tetragonal Pb4Sb2S [I4/mmm]
functional: r2SCAN
electronic DOS in a window of about ±0.2 eV centered on the Fermi energy: 0.190 states/eV per atom

CrNi5Cu2 [I4/mmm]
functional: BEEF-vdW
electronic DOS in a window of about ±0.2 eV centered on the Fermi energy: 1.249 states/eV per atom
spin polarisation in the vicinity of the Fermi level: 30.27 %
maximum local spin moment: 1.822 μ_B

trigonal Y2AsSb [P3m1]
functional: SOGGA
electronic DOS in a window of about ±0.2 eV centered on the Fermi energy: 0.189 states/eV per atom

monoclinic RuPd2NiSi4 [Pm], -1% uniaxial strain parallel to [010]
functional: r2SCAN
electronic DOS in a window of about ±0.2 eV centered on the Fermi energy: 0.208 states/eV per atom
strain energy E_s: 0.475 meV atom⁻¹
longitudinal stress in uniaxial tension (+) or compression (−): -1.301 GPa

Cu3SbTe4 [C2/m]
functional: PBEsol
electronic DOS in a window of about ±0.2 eV centered on the Fermi energy: 0.408 states/eV per atom

TaTiCo6 [Pmm2]
functional: r2SCAN
remark: doubtful
electronic DOS in a window of about ±0.2 eV centered on the Fermi energy: 0.768 states/eV per atom
spin polarisation in the vicinity of the Fermi level: -46.55 %
shear modulus (VRH average): 81.96 GPa
E_VRH: 214.6 GPa
maximum local spin moment: 1.613 μ_B
isotropic Poisson ratio (VRH): 0.309

tetragonal ScPt5Sb [P4/mmm]
functional: MS-PBEl
electronic DOS in a window of about ±0.2 eV centered on the Fermi energy: 0.173 states/eV per atom

rock salt VN [Fm-3m], under 8 GPa
functional: PBEsol
electronic DOS in a window of about ±0.2 eV centered on the Fermi energy: 0.765 states/eV per atom
⟨v_F⟩: 4.726 10⁵ m/s